1. Mg$_2$HgCdSe$_4$ (space group I$\bar{4}$2m): r²SCAN+rVV10 calculated min. direct gap 1.49 eV
2. wurtzite CdS: DFT-HSE06 calculated min. direct gap 2.23 eV [experiment: band gap 2.4 eV (bulk)]
3. Ba$_4$Mo$_3$O$_{10}$ (space group P2$_1$): DFT-HSE06 calculated min. direct gap 1.28 eV, crystallographic density D$_x$ 6.36 g/cm³, energy relative to competing phases 41 meV atom⁻¹
4. ZnSnF$_6$ (space group R$\bar{3}$): DFT-HSE06 calculated min. direct gap 6.40 eV, calculated E$_{gap}$ with SO coupling 6.39 eV
5. ScO$_2$ (space group C2/m): DFT-HSE06 calculated min. direct gap 5.46 eV
6. MgIn2O4 (space group Imma): DFT-r2SCAN calculated min. direct gap 2.01 eV
7. Ba$_4$Ge$_2$Te$_5$Se$_3$ (space group P1): DFT-HSE06 calculated min. direct gap 1.46 eV
8. YAlGeO5 (space group Pbam): DFT-HSE06 calculated min. direct gap 5.95 eV